Simulation summary

FeGaGe (Fddd) by DFT-r2SCAN -> volume 15 Å³/atom